Computed values

Calculations on the aqueous cleavage of the Si-O bond of Si(OSi(OH)3)(OH)2-OSi(OH)3 (a cluster model of SiO2) by HF2⁻ (3 further explicit waters, etchant at 1 mol/L, associative path) with ωB97M-V/SMD//B3LYP-D4 (remark: this method missed its lab check) yield a Gibbs free energy at 25 °C of adduct intermediate Int1 referenced to the infinitely separated reactants of 14.0 kJ/mol.
With ωB97M-V/SMD//B3LYP-D4, we obtain for the aqueous cleavage of the Si-O bond of SiF3-OB(OH)2 (a cluster model of borosilicate glass) by H3PO4 (3 further explicit waters, etchant at 1 mol/L, associative path) (remark: this method missed its lab check) a Gibbs free energy at 25 °C of adduct intermediate Int1 referenced to the infinitely separated reactants of -0.1 kJ/mol.
Calculations on the aqueous-phase Si–O bond-breaking reaction between H₃PO₄ and SiF₃-OH (3 further explicit waters, etchant at 1 mol/L, associative path) with r²SCAN-D4/SMD//B3LYP-D4 (remark: this method missed its lab check) yield a Gibbs free energy at 25 °C of adduct intermediate Int1 referenced to the infinitely separated reactants of 5.6 kJ/mol, a G_rel of the 2nd TS (H transfer, 25 °C, reference: reactants at infinite separation) of 15.4 kJ/mol, a G_rel of intermediate 2 (adduct, 25 °C, reference: reactants at infinite separation) of 16.3 kJ/mol and a G_rel of the product complex (25 °C, reference: infinitely separated reactants) of 36.6 kJ/mol.
With ωB97M-V/SMD//B3LYP-D4, we obtain for aqueous Si–N cleavage of the SiF₃-NHSiH₃ cluster model of SiN_x with water as the reactant and H₃PO₄ as the promoter (3 further explicit waters, etchant at 1 mol/L, associative path) (remark: this method missed its lab check) a Gibbs free energy at 25 °C of adduct intermediate Int1 referenced to the infinitely separated reactants of -1.4 kJ/mol.
Calculations on OH⁻-induced Ge–O bond breaking in the oxidized-SiGe model compound Ge(OH)₂F-OSiH₃ in water (3 further explicit waters, etchant at 1 mol/L, associative path) with ωB97M-V/C-PCM//B3LYP-D4 (remark: this method missed its lab check) yield a Gibbs free energy at 25 °C of adduct intermediate Int1 referenced to the infinitely separated reactants of -13.9 kJ/mol, a G_rel of the 2nd TS (H transfer, 25 °C, reference: reactants at infinite separation) of -5.8 kJ/mol, a G_rel of intermediate 2 (adduct, 25 °C, reference: reactants at infinite separation) of -10.3 kJ/mol, a relative free energy ΔG of the adduct INT3 at 25 °C with the separated reactants as reference of -73.9 kJ/mol and a TS4 Gibbs energy ΔG referenced to the separate reactants at 25 °C (Ge–O bond rupture) of -22.0 kJ/mol.
With LC-ωPBE-D3(BJ)/SMD//B3LYP-D4, we obtain for neutral hydrolysis of the Si–O bond in the Sn silicate model cluster Si(OH)₃-OSn(OH)₃ in water (3 further explicit waters, in pure water, associative path) (remark: this method missed its lab check; includes the metal's uptake of water; the metal may hold too few waters; forms with a further bridge, which can be much lower, were left out) a Gibbs free energy at 25 °C of adduct intermediate Int1 referenced to the infinitely separated reactants of 24.0 kJ/mol, a G_rel of the 2nd TS (H transfer, 25 °C, reference: reactants at infinite separation) of 18.3 kJ/mol, a G_rel of intermediate 2 (adduct, 25 °C, reference: reactants at infinite separation) of 4.3 kJ/mol and a ΔG‡ for Si-O bond cleavage via TS3 measured from the separated reactants at 25 °C of 16.2 kJ/mol.
Calculations on F⁻ attack on a SiF₃-Ge(SiH₃)₃ cluster representing SiGe with Si–Ge bond rupture in aqueous medium (3 further explicit waters, etchant at 1 mol/L, associative path) with ωB97M-V/SMD//B3LYP-D4 (remark: this method missed its lab check) yield a Gibbs free energy at 25 °C of adduct intermediate Int1 referenced to the infinitely separated reactants of -26.5 kJ/mol, a ΔG(separated reactants → transition state 2) for forming the Si–O bond at 25 °C of -11.0 kJ/mol, a G_rel of intermediate 2 (adduct, 25 °C, reference: reactants at infinite separation) of -20.9 kJ/mol, a ΔG‡ for Si-Ge bond cleavage via TS3 measured from the separated reactants at 25 °C of -9.1 kJ/mol, a free energy of the third intermediate, with the bond cleaved and a new group attached to the centre, with respect to the isolated reactants at 25 °C of -18.9 kJ/mol and a Gibbs energy of the fourth intermediate relative to the separated reactants, with the bond broken and a new group on the center, 25 °C of -15.0 kJ/mol.
Calculations on the H₃PO₄-induced splitting of the Si–N bond in a water-solvated silicon nitride cluster (Si(NHSiH₃)₂(OH)-NHSiH₃) (3 further explicit waters, etchant at 1 mol/L, associative path) with r²SCAN-D4/SMD//B3LYP-D4 (remark: this method missed its lab check) yield a Gibbs free energy at 25 °C of adduct intermediate Int1 referenced to the infinitely separated reactants of 3.6 kJ/mol, a G_rel of intermediate 2 (adduct, 25 °C, reference: reactants at infinite separation) of 1.9 kJ/mol and a relative free energy of TS2 at 25 °C (Si-N cleavage, separated reactants taken as zero) of 5.4 kJ/mol.
With ωB97M-V/SMD//B3LYP-D4, we obtain for the Si–Si bond-breaking reaction between OH⁻ and SiF₃-Si(SiH₃)(GeH₃)₂, a cluster model for SiGe, in water (3 further explicit waters, etchant at 1 mol/L, associative path) (remark: this method missed its lab check) a Gibbs free energy at 25 °C of adduct intermediate Int1 referenced to the infinitely separated reactants of -72.4 kJ/mol, a free energy of the Si–Si cleavage transition state TS2 at 25 °C relative to the reactants at infinite separation of -30.2 kJ/mol, a ΔG of the second intermediate vs. separated reactants (bond broken, new group bound to the center, 25 °C) of -40.5 kJ/mol, a free energy of the third intermediate, with the bond cleaved and a new group attached to the centre, with respect to the isolated reactants at 25 °C of -26.7 kJ/mol, a ΔG(isolated reactants → H-transfer TS4) at 25 °C of -23.1 kJ/mol and a G_rel of the product complex (25 °C, reference: infinitely separated reactants) of -164.9 kJ/mol.